r2SCAN run on Ca2 Mn1 Si2 (C2/m, no. 12) finished: field gradient Vzz (Mn) = -1.56 ×10²¹ V/m², field gradient's asymmetry (Mn) = 0.47, quadrupole coupling size (Mn) = 12.5 MHz, highest NQR line (Mn) = 3.59 MHz
r2SCAN run on Fe1 Na3 S8 Sn3 (R3̄m, no. 166) finished: band centre from the Fermi level (filled shells, S 3p) = -3.65 eV
r2SCAN run on Fe3 Ga1 Ni6 (P2₁/m, no. 11) finished: field gradient Vzz (Ga) = 2.24 ×10²¹ V/m², field gradient's asymmetry (Ga) = 0.82, quadrupole coupling size (Ga) = 9.26 MHz, highest NQR line (Ga) = 5.12 MHz
r2SCAN+SOC run on Ac1 O6 Sc1 Te1 (P312, no. 149) finished: valence spin splitting = 16 meV, valence spin splitting coefficient α = 0.19 eV Å, conduction spin splitting = 0.00 meV
r2SCAN+rVV10 run on LiTlY2Cl8 (P2/m) finished: mean electron mass = 2.20 m_e
r2SCAN run on C1 La1 Rh3 (Pm3̄m, no. 221) finished: nearest neighbours (Rh–C) = 2.12 Å, nearest neighbours (La–Rh) = 2.99 Å
r2SCAN run on Ca2 Ge1 Rh2 (C2/c, no. 15) finished: energy of formation = -0.71 eV/atom
r2SCAN run on BaCa5Zn6 (Cmmm) finished: interband ε2 (0.5 eV) = 94, interband ε2 (0.75 eV) = 37, interband ε2 (1 eV) = 18, interband ε2 (1.25 eV) = 10, interband ε2 (1.5 eV) = 7.7, interband ε2 (2 eV) = 11
r2SCAN+rVV10 run on Au1 Pu1 Se3 Tl1 (Cmcm, no. 63) finished: other spins edge below the valence band top = 0.10 eV, other spins edge above the conduction band bottom = 1.32 eV
r2SCAN run on Ca1 Ga1 In5 (P4/mmm, no. 123) finished: colour CIELAB (L*) = 89, colour CIELAB (a*) = 2, colour CIELAB (b*) = 0.00, colour CIELAB (C*) = 2
r2SCAN run on Ag1 Al3 Ge2 Y3 (P6̄2m, no. 189) finished: electrons per atom (filled shells, Y 4d) = 2.2, band centre from the Fermi level (filled shells, Y 4d) = -2.57 eV, electrons per atom (filled shells, Ag 4d) = 9.7, band centre from the Fermi level (filled shells, Ag 4d) = -6.28 eV, electrons per atom (filled shells, Al 3p) = 2.3, band centre from the Fermi level (filled shells, Al 3p) = -3.46 eV
HSE06 run on Cs2 O6 Pb1 Te2 (R3̄m, no. 166) finished: calculated least direct gap = 4.13 eV, calculated band gap with spin-orbit coupling = 3.65 eV, calculated least direct gap with spin-orbit coupling = 4.04 eV
r2SCAN run on Co7 Y3 Zn2 (R3̄m, no. 166) finished: mean Bader basin volume (Y) = 14.7 Å³, mean Bader basin volume (Co) = 15.6 Å³, mean Bader basin volume (Zn) = 14.3 Å³
r2SCAN run on Au1 Mo2 Ta3 (P4/mmm, no. 123) finished: field gradient Vzz (Mo) = 3.19 ×10²¹ V/m², field gradient's asymmetry (Mo) = 0.00, quadrupole coupling size (Mo) = 1.70 MHz, highest NQR line (Mo) = 0.509 MHz
r2SCAN+U run on Fe3 Mo1 O12 Sr4 (P4/mmm, no. 123) finished: other spins edge below the valence band top = 0.28 eV, other spins edge above the conduction band bottom = 0.91 eV
r2SCAN run on Nb1 Pt1 Rh1 Ru1 (Pmmm, no. 47) finished: absorption of a small sphere in water (400 to 700 nm) = 6.5 μm²/μm³, absorption of a small sphere in water (700 to 1350 nm) = 2.6 μm²/μm³
r2SCAN run on Co1 Ni5 S8 (F4̄3m, no. 216) finished: energy of formation = -0.49 eV/atom
r2SCAN run on Sc8Fe2Ag (Imm2) finished: elastic constant (C11) = 114 GPa, elastic constant (C12) = 38.7 GPa, elastic constant (C13) = 45.2 GPa, elastic constant (C22) = 111 GPa, elastic constant (C23) = 46.6 GPa, elastic constant (C33) = 105 GPa
r2SCAN run on Al1 Ir1 Mn1 Pt1 (I4̄m2, no. 119) finished: energy of formation = -0.83 eV/atom
r2SCAN run on Al1 Fe8 Nb3 (R3m, no. 160) finished: mean Bader charge (Nb) = 0.88 e, mean Bader charge (Fe) = -0.45 e, mean Bader charge (Al) = 0.93 e
r2SCAN+rVV10 run on Pb2YUS6 (R3) finished: electrons per atom (filled shells, Pb 6s) = 1.9, band centre from the valence band top (filled shells, Pb 6s) = -6.51 eV, electrons per atom (filled shells, Pb 6p) = 1.4, electrons per atom (filled shells, Y 4d) = 1.7, electrons per atom (filled shells, U 6d) = 2.6, electrons per atom (filled shells, U 5f) = 2.8
r2SCAN run on Ga2 La3 Zn1 (P3̄m1, no. 164) finished: permittivity at 633 nm (ε1) = -1.8, permittivity at 633 nm (ε2) = 25
r2SCAN run on potassium nitrite (P2₁/c, no. 14) finished: quadrupole coupling size (N) = 5.93 MHz, highest NQR line (N) = 4.94 MHz
r2SCAN run on Ag2 P1 Pd6 (Fm3̄m, no. 225) finished: interband ε2 (0.5 eV) = 74, interband ε2 (0.75 eV) = 61, interband ε2 (1 eV) = 27, interband ε2 (1.25 eV) = 25, interband ε2 (1.5 eV) = 20, interband ε2 (2 eV) = 12
r2SCAN+U run on copper(II) tantalate (C2/m, no. 12) finished: quadrupole coupling size (Ta) = 1389 MHz, highest NQR line (Ta) = 273 MHz
r2SCAN run on As1 Li2 N1 Pu1 (I4/mcm, no. 140) finished: energy of formation = -1.05 eV/atom
r2SCAN shifted to the HSE06 gap run on Hf1 K2 O6 Te1 (Fm3̄m, no. 225) finished: refractive index at long wavelengths = 1.89, electronic permittivity = 3.58, refractive index at 589 nm = 1.92, Abbe number = 44, onset of direct absorption at 1 per μm = 5.57 eV, calculated onset above band gap = 1.20 eV
r2SCAN run on Hf4 Zr1 (R3̄m, no. 166) finished: energy of formation = 0.09 eV/atom
r2SCAN run on Cr4 Rh1 V5 (P4/mmm, no. 123) finished: colour CIELAB (L*) = 80, colour CIELAB (a*) = -1, colour CIELAB (b*) = -2, colour CIELAB (C*) = 2
r2SCAN run on Ag4 Al3 Y2 (Fmmm, no. 69) finished: calculated band gap = 0.00 eV
r2SCAN run on Co4AuSe8 (F-43m) finished: states at the Fermi level per eV per atom of its element (Co 3d) = 0.73, states at the Fermi level per eV per atom of its element (Au 5d) = 0.40, states at the Fermi level per eV per atom of its element (Se 4p) = 0.59
r2SCAN run on S8 V4 W1 (P6₃/mmc, no. 194) finished: elastic constant (C11) = 176 GPa, elastic constant (C12) = 31.5 GPa, elastic constant (C13) = 42.6 GPa, elastic constant (C33) = 181 GPa, elastic constant (C44) = 65.6 GPa